Formula & System & Theory & Remark & Shortest bond length O-Ta (to the surface) [Å] & Longest bond length O-Ta (to the surface) [Å] & Height above the adsorbate-free surface's top heavy atom [Å] \\
\hline
bare Ta(110) surface & O atom (bonded to 3 Ta of the surface) of reacted NO (split into N (on Ta) and O (on Ta)), at a coverage of 0.81/nm² & r2SCAN+rVV10 & other products may be lower & 1.99 & 2.08 & 1.2 \\